Simulation summary

Crystal, System, Functional, Remark, per-cell infrared absorption intensity for light polarized normal to the surface [km/mol]
clean Si(111)-2×2 with adatoms, "band of the scissor of SiH2 bonded to two Si (one mode per cell) at the reacting site after the step Si2H6(g) → Si2H5* + H* (at an adatom and the nearest rest atom (bare Si and bare Si)), 1.5 nm² cell", r2SCAN+rVV10, "not checked against measurements; this method's intensities are noisy on Si and Ge, and weak ones by twofold or more; the product may have lower forms", 4.7
low-cristobalite SiO₂(101) (single-silanol coverage: 4.9 nm⁻²), "band of the scissor of NH2 bonded to Hf and N (one mode per cell) at the reacting site after the step O-HfCl3* + N2H4 → O-HfCl2(NHNH2)* + HCl (earlier: HfCl4 binds at O-H and loses Cl as HCl), 1.6 nm² cell", rev-vdW-DF2, not checked against measurements; the product may have lower forms, 5.9